Computed values

* Mg4ZnS5 (R3m), +1.5% uniaxial strain along [11-20]: LAK calculated band gap 3.62 eV
* rhombohedral ordered Cd0.4Hg0.6S (R3m): Stillinger-Weber (force field) volume 25.0 Å³/atom
* tetragonal LaNaCs2F6 (I4/m): GGA-PBEsol volume 19.6 Å³/atom
* monoclinic Pt2S2SeTe (Cm): r2SCAN+rVV10 density 8.957 g/cm³, mean distance to the nearest neighbour 2.484 Å, lattice constant a 12.01 Å, lattice constant b 3.740 Å, lattice constant c 6.461 Å, β of the conventional cell 122.4 °
* cubic Mn2WNb (Fm-3m): mBEEF volume 13.4 Å³/atom
* orthorhombic MnCoSi (Pnma), +1% uniaxial strain along [010]: TM density of states within about 0.4 eV of the Fermi level 0.474 states/eV per atom, spin polarisation near the Fermi level -29.64 %, largest spin moment on one atom 3.125 μB [experiment: unstrained MnCoSi (TiNiSi type, Pnma): ordered moment = 2.6 μB (for Mn)]
* trigonal WVS3Se (P3m1): rVV10 density of states within about 0.4 eV of the Fermi level 0.275 states/eV per atom, spin polarisation near the Fermi level -36.71 %, shear modulus (Hill average) 31.83 GPa, Young's modulus (Hill average) 79.88 GPa, elastic constant C11 187.6 GPa, elastic constant C12 47.94 GPa
* tetragonal GaCoSc2 (P4/mmm): WC magnetic moment 0.14 μB/atom
* rhombohedral ordered GeS0.25Te0.75 (R3m), +0.5% biaxial strain in the (0001) plane: r²SCAN volume 26.6 Å³/atom
* alpha-GaAgO2, +2.25% biaxial strain in the (0001) plane, other dimensions held: TPSSh calculated smallest direct gap 2.670 eV, energy relative to the unstrained cell 11.24 meV/atom, mean in-plane stress, positive in tension 6.749 GPa [experiment: unstrained GaAgO2 (β, cristobalite structure, Pna21): band gap = 2.18 eV]
* tetragonal Zn4Li10O9 (P42/nmc): r²SCAN calculated band gap 2.96 eV
* orthorhombic ordered MnAl2.5Ga0.5 (Pbam): GGA-PBEsol (remark: not the ground state) formation energy -0.10 eV/atom
* As2S2Se (R-3m), -0.75% biaxial strain in the (0001) plane: PET-MAD-S 1.6+D3(BJ) (machine-learned potential) energy relative to the unstrained cell 0.830 meV/atom, mean in-plane stress, positive in tension -0.861 GPa
* Ni2CuZn (Fm-3m): HSE calculated band gap 0.00 eV
* GaAlBP3 (Cm), on the lattice of GaAlBAs3: GW (G₀W₀@r2SCAN) calculated smallest direct gap 2.218 eV
* GeInGaTe4, sheet: r²SCAN density of states within about 0.2 eV of the Fermi level 0.257 states/eV per atom